{"compound": "ordered Sn₀.₅Ge₀.₅Se₀.₅Te₀.₅ (11-20)", "space_group": "R3m", "system": "d_slab = 4.2 Å", "method": "PBE", "calculated lowest direct bandgap [eV]": 0.873}